Simulation summary

Compound & Symmetry & Case & Theory & Result \\
\hline
W3MoS8 & P-6m2 & +1.2% uniaxial strain along [0001] & GFN1-xTB (tight binding) & atomic volume 17 A^3/atom \\
monoclinic Sb₄S₂TeSeI₄ & Pm, #6 & applied [010]–[100] shear of +2.4% & PBE+D3(BJ) & average nearest-neighbor distance 2.785 angstrom; shortest S nearest-neighbour distance 2.498 angstrom; distance from S to its farthest first-shell neighbor 2.730 angstrom \\